First-principles data

chlorinated alpha-Al₂O₃ (0001) with 5.1 terminal Cl per nm² plus 5.1 bridging OH per nm², surface Al atom (bonded to 3 O and Cl, and to O of the adsorbate; 1.8 Å below the adsorbate-free surface's top heavy atom) beside the adsorbed product of the step O-H* + AlMe2(OiPr) → O-AlMe(OiPr)* + CH4, areal coverage of 0.73 per square nanometer by r2SCAN ΔSCF on r2SCAN+rVV10 geometries (remark: its lab check passed, but had no case like this; the product may have lower forms) => Al 2p3/2 core-level shift with respect to the substrate line 0.37 eV, initial-state component of the Al 2p3/2 binding energy shift with respect to the substrate line 0.30 eV, Al 2p3/2 XPS shift due to final-state effects, measured from the substrate's own peak 0.07 eV
pristine Cu(111), Al atom (bonded to 3 H and N, and to 3 Cu of the surface) of intact adsorbed AlH3(NMe3), areal coverage of 1.14 per square nanometer by PBEsol ΔSCF on r2SCAN+rVV10 geometries (remark: not checked against measurements; at best metastable, as a reacted form is lower) => core-level Al 2p3/2 binding-energy shift (relative to Al bonded to 3 H and N in gaseous AlH3(NMe3), after adding the adsorbate-free surface's work function) -0.30 eV
clean (101̄0) surface of AlN, surface Al atom (bonded to 3 N, and to N of the adsorbate; 0.1 Å above the adsorbate-free surface's top heavy atom; Al-N 1.87 to 1.89 Å, Al-adsorbate N 1.87 Å; one of 2 alike) beside reacted Sn(NMe2)4 (split into C4H12N2Sn (on Al and N), C2H6N (on Al and N) and C2H6N (on Al)), areal coverage of 0.59 per square nanometer by PBEsol ΔSCF on r2SCAN+rVV10 geometries (remark: its lab check passed, but had no case like this; other products may be lower) => Al 2p3/2 core-level shift with respect to the substrate line 0.18 eV
clean (110) surface of NiAl, surface Al atom (bonded to 6 Ni and 4 Al, and to Cl and W of the adsorbate; 0.1 Å above the adsorbate-free surface's top heavy atom) beside intact adsorbed WCl6, areal coverage of 1.08 per square nanometer by PBEsol ΔSCF on r2SCAN+rVV10 geometries (remark: its lab check passed, but had no case like this; partly dissociated, with a bond stretched by over 18%; may be in another magnetic state; at best metastable, as a reacted form is lower) => Al 2p3/2 core-level shift with respect to the substrate line 0.37 eV
hydroxylated (001) face of monoclinic-phase HfO₂ bearing 7.6 bridging OH groups per square nanometer, Al atom (in AlCl2; bonded to 2 Cl, and to 3 O of the surface) of reacted AlCl3 (split into AlCl2 (on Hf and O) and Cl (on Hf)), areal coverage of 0.95 per square nanometer by r2SCAN ΔSCF on r2SCAN+rVV10 geometries (remark: not checked against measurements; other products may be lower) => ΔBE(Al 2p3/2) vs. gas-phase AlCl₃ (reference Al bonded to 3 Cl) -2.98 eV, Al 2p3/2 CLS in the initial-state approximation, relative to Al bonded to 3 Cl in an isolated AlCl₃ molecule -1.72 eV, core-hole screening part of the Al 2p3/2 CLS relative to Al coordinated to 3 Cl in an isolated AlCl₃ molecule -1.26 eV
OH-terminated β-Ga₂O₃(010) with 5.8 terminal and 5.8 bridging hydroxyls per nm², Al atom (in AlCl2; bonded to 2 Cl, and to 3 O of the surface) of the adsorbed product of the step O-H* + AlCl3 → O-AlCl2* + HCl, areal coverage of 0.73 per square nanometer by r2SCAN ΔSCF on r2SCAN+rVV10 geometries (remark: not checked against measurements; the product may have lower forms) => ΔBE(Al 2p3/2) vs. gas-phase AlCl₃ (reference Al bonded to 3 Cl) -2.80 eV, Al 2p3/2 CLS in the initial-state approximation, relative to Al bonded to 3 Cl in an isolated AlCl₃ molecule -1.71 eV, core-hole screening part of the Al 2p3/2 CLS relative to Al coordinated to 3 Cl in an isolated AlCl₃ molecule -1.09 eV
pristine Rh(111), Al atom (bonded to N, and to 3 Rh of the surface) of intact adsorbed AlH3(NMe3), areal coverage of 1.01 per square nanometer by RPBE ΔSCF on r2SCAN+rVV10 geometries (remark: not checked against measurements; partly dissociated, with a bond stretched by over 18%) => core-level Al 2p3/2 binding-energy shift (relative to Al bonded to 3 H and N in gaseous AlH3(NMe3), after adding the adsorbate-free surface's work function) -0.13 eV
low-cristobalite SiO₂(101) covered with OCH₃ at an areal density of 4.9 nm⁻², Al atom (in C2H6Al; bonded to 2 C, and to 2 O of the surface) of reacted AlMe3 (split into C2H6Al (on O) and C2H6 (with CH3 from the slab, with no bond to the surface)), areal coverage of 0.61 per square nanometer by r2SCAN ΔSCF on r2SCAN+rVV10 geometries (remark: not checked against measurements; other products may be lower) => ΔBE(Al 2p3/2) vs. Al bonded to 3 C in AlMe3(g) -1.53 eV, initial-state Al 2p3/2 chemical shift relative to Al bonded to 3 C in gaseous trimethylaluminum (AlMe3) -0.72 eV, core-hole screening contribution to the Al 2p3/2 BE shift, referenced to Al bonded to 3 C in gaseous Al(CH3)3 -0.81 eV
clean (111) surface of Cu₂O, Al atom (in C4H10Al; bonded to 2 C, and to 2 O of the surface) of reacted AlEt3 (split into C4H10Al (on Cu and O) and C2H5O (with O from the slab, with no bond to the surface)), areal coverage of 0.81 per square nanometer by PBEsol ΔSCF on r2SCAN+rVV10 geometries (remark: not checked against measurements; another termination may be more stable; the surface is metastable, as it has a lower form; other products may be lower) => Al 2p3/2 binding energy shift with respect to Al bound to 3 C in gas-phase triethylaluminum -0.62 eV
bare Mo(110), Al atom (bonded to C, and to 3 Mo of the surface) of intact adsorbed AlHMe2, coverage 0.89 per nm² by RPBE ΔSCF on r2SCAN+rVV10 geometries (remark: not checked against measurements; partly dissociated, with a bond stretched by over 18%; at best metastable, as a reacted form is lower) => core-level Al 2p3/2 binding-energy shift (relative to Al bonded to H and 2 C in gaseous AlHMe2, after adding the adsorbate-free surface's work function) -2.67 eV
NH₂-, OH- and NH-terminated amorphous Si₂N₂O (1.7, 3.4 and 3.4 per nm², respectively), Al atom (bonded to 3 C, and to O of the surface) of intact adsorbed AlMe3, areal coverage of 0.85 per square nanometer by HSE06 ΔSCF on r2SCAN+rVV10 geometries (remark: not checked against measurements; one small patch, and a learned potential made the glass; the surface is metastable, as it has a lower form) => ΔBE(Al 2p3/2) vs. Al bonded to 3 C in AlMe3(g) -2.19 eV
pristine wurtzite ZnO(101̄0), Al atom (in CH3Al; bonded to C, and to 3 O of the surface) of the adsorbed product of the step AlMe2* → AlMe* + Me* (earlier: AlMe3 monomer dissociates at its bond to Me), areal coverage of 0.75 per square nanometer by PBEsol ΔSCF on r2SCAN+rVV10 geometries (remark: not checked against measurements; the product may have lower forms) => ΔBE(Al 2p3/2) vs. Al bonded to 3 C in AlMe3(g) -1.01 eV
clean (001)-oriented C54 TiSi₂ surface, Al atom (in CH3AlCl2; bonded to C and 2 Cl, and to 2 Si and 2 Ti of the surface) of reacted AlMeCl2 (inserted into a surface bond), areal coverage of 0.64 per square nanometer by PBEsol ΔSCF on r2SCAN+rVV10 geometries (remark: not checked against measurements; the thin slab distorts; the surface is metastable, as it has a lower form; other products may be lower) => core-level Al 2p3/2 binding-energy shift (relative to Al bonded to C and 2 Cl in gaseous AlMeCl2, after adding the adsorbate-free surface's work function) -3.51 eV